Computed values

ordered Mg0.5Zn0.5Se [#115], substitutional Sb impurity at the Se site (SbSe), atomically ordered alloy by r2SCAN+rVV10 (remark: this charge state isn't settled) => antimony Bader net charge at a total defect charge of +1 -0.54 e